DFT results

## RhCl4F6 (P2_1/c, no. 14)
r2SCAN+rVV10 results
nearest neighbours (Rh–F): 1.83 Å
nearest neighbours (Cl–Cl): 1.96 Å